Simulation summary

compound; symmetry; method; calculated bandgap [eV]
AuTaHf; No. 129; HSE12; 0.00